Simulation summary

Q: What does HISS give for an O vacancy in the near-interface region of crystalline monoclinic HfO2(001) on amorphous SiO2 (3.5 Å into the amorphous SiO2 from interface 2, at a site bonded to 2 Si) (remark: one site in one model; includes a wider rearrangement of the stack; the same calculation in HSE06 missed its lab check)?
A: The trap energy above the monoclinic HfO2 valence band, +2/0 transition is 2.57 eV.